First-principles data

| crystal | case | functional | remark | density of states within about 0.2 eV of the Fermi level [states/eV per atom] |
|---|---|---|---|---|
| Ti<sub>4</sub>Al<sub>3</sub> | (0001)-oriented film, thickness ≈ 11 Å, Ga substituted for the outermost Al | r²SCAN | doubtful: the cells may be in different spin or electronic states, so their differences needn't come from the stated change | 0.656 |